Task: estimate the LDA result for BaTiV2O8 (I-4m2, No. 119) (at 3 GPa).
Answer: lattice constant a 7.133 Å, length of lattice vector c 6.011 Å, density 4.507 g cm⁻³, mean nearest-neighbour distance 1.806 Å, shortest Ti–X distance (X in the first shell) 2.105 Å and maximum first-shell bond length around titanium 2.174 Å

Q: What does r²SCAN0 give for Sc2H3P3O9 (P63/m)?
A: The calculated smallest valence-to-conduction band gap at the same k-point is 7.915 eV.

Task: estimate the PBE result for HfZrGe2O8 (I-4m2, No. 119).
Answer: hole effective mass (harmonic mean over directions) 2.432 m0

Task: estimate the CHGNet 0.3.0 (machine-learned potential) result for Ga3AsP2O12 (C2, No. 5) ((001) biaxial strain, ε∥ = +1.6%, ε⊥ = 0).
Answer: energy difference ΔE with respect to the unstrained lattice 0.843 meV per atom and mean in-plane stress σ∥ (positive = tensile) 0.562 GPa

Q: What does rSCAN give for TaReS3Se (P3m1, No. 156)?
A: The DOS within ~0.2 eV of EF is 0.676 states/eV per atom.

Q: What does PBEsol give for LiMgHBr2 (P2/m, No. 10)?
A: The average distance from the Li site to its 8 nearest neighbors is 3.141 Å.

Task: estimate the PBE result for a sheet of MoReS2Te2 (+1.2% uniaxial strain along a shortest lattice vector) (remark: doubtful).
Answer: work function φ 3.67 eV

Q: What does PBE give for Ru4Ge3C (R3) (+0.5% uniaxial strain along [0001])?
A: The cell volume per atom is 13.9 A^3/atom.

Task: estimate the PBEsol result for a sheet of Sb3GaSe4Te2 (remark: doubtful: the k-points may have missed a band edge, or a crossing of bands).
Answer: calculated VBM–CBM gap 0.42 eV

Task: estimate the revTPSS result for Sc2Cd3SnO8 (Cm, No. 8) (ε = +3% along [001], all other strain components zero).
Answer: hole effective mass (harmonic mean over directions) 3.894 m0

Task: estimate the PBE result for Pb3Si3C4Ge2 (P3m1) (-3% uniaxial strain along [1-100], other dimensions held).
Answer: DOS within ~0.4 eV of EF 0.185 states/eV per atom

Task: estimate the PBEsol result for CoNiCuAl3 (Amm2, No. 38).
Answer: cell volume per atom 12.0 A^3/atom

Task: estimate the PBEsol result for Al4PAs3 (P-4m2, No. 115).
Answer: total (electronic + ionic) dielectric constant 11.3

Q: What does PBE+U give for orthorhombic LuCrO3?
A: The formation energy from the elements is -3.25 eV atom⁻¹.

Q: What does r2SCAN give for SrAl2Si2 (P-3m1)?
A: The DOS within ~0.2 eV of EF is 0.085 states/eV per atom.

Task: estimate the PBEsol result for Cd3ZnSe4 (P3m1).
Answer: hole effective mass (harmonic mean over directions) 0.174 m0